{"formula": "tetragonal RhAu2Zn3(110)", "sg": "#123", "case": "8.6 Å film", "xc": "DFT-LDA", "remark": "doubtful: it includes the strain energy of another functional's geometry", "surface energy [J/m²]": 1.84}
{"formula": "orthorhombic Mn2Pt6Ni(001)", "sg": "#69", "case": "11.6 Å film", "xc": "SOGGA", "remark": "not the ground state; doubtful: it includes the strain energy of another functional's geometry", "surface energy [J/m²]": 2.49}
{"formula": "CaZnGe", "sg": "P-62m", "case": "(10-10) surface, 17.9 Å film", "xc": "SevenNet-l3i5 (machine-learned potential)", "surface energy [J/m²]": 0.77}
{"formula": "orthorhombic Rb2TiF5(010)", "sg": "#71", "case": "15.8 Å film", "xc": "hybrid DFT (HSE06)", "remark": "doubtful: it includes the strain energy of another functional's geometry", "surface energy [J/m²]": 0.49}
{"formula": "tetragonal La2BiTe(001)", "sg": "#141", "case": "9.7 Å film", "xc": "optPBE-vdW", "surface energy [J/m²]": 0.55}
{"formula": "tetragonal CuAl5(101)", "sg": "#123", "case": "10.9 Å film", "xc": "SevenNet-0 (machine-learned potential)", "surface energy [J/m²]": 0.67}
{"formula": "tetragonal Sc3RhAu2(110)", "sg": "#123", "case": "9.3 Å film", "xc": "DFT (r2SCAN)", "surface energy [J/m²]": 1.26}
{"formula": "trigonal V4Cr2Mn3(10-11)", "sg": "#164", "case": "12.6 Å film", "xc": "HSEsol", "remark": "doubtful: it includes the strain energy of another functional's geometry", "surface energy [J/m²]": 3.71}